DFT results

According to PBEsol, Al4 Pd1 Si1 (space group I4₁/amd, #141) has an E_form of -0.33 eV per atom.
According to r²SCAN+D3(BJ), Br6 Ti1 V1 (space group P3̄1m, #162) has an E_form of -1.53 eV per atom.
According to rVV10, MgAl2Se4 (space group R-3m) has an E_form of -0.96 eV per atom.
At the HSE06 level, Ca1 Cu1 P1 (space group P6₃/mmc, #194) (remark: doubtful: it includes the strain energy of another functional's geometry) shows an E_form of -0.95 eV per atom.
At the HSE06 level, Hf1 Ni1 Pt2 (space group P4/mmm, #123) shows an E_form of -1.03 eV per atom.
At the MS-B86bl level, Al1 Ga2 Ge2 Ir1 Sc3 (space group Amm2, #38) shows an E_form of -0.85 eV per atom.
According to MACE-MPA-0+D3(BJ) (machine-learned potential), Sr3BaS4 (space group P4/mmm) has an E_form of -2.26 eV per atom.
According to LDA, Au1 La3 N3 (space group P4/mmm, #123) (remark: doubtful: it includes the strain energy of another functional's geometry) has an E_form of -1.39 eV per atom.
At the PET-OMat-S (machine-learned potential) level, HfTaSi (space group Ima2) shows an E_form of -0.62 eV per atom.
According to PBEsol, ScInN2 (space group Cmmm) has an E_form of -0.92 eV per atom.
At the HSE06 level, Cd2ScBiO6 (space group R3) shows an E_form of -1.64 eV per atom.
At the AM05 level, Ag1 Ga1 Sc2 (space group Fm3̄m, #225) shows an E_form of -0.48 eV per atom.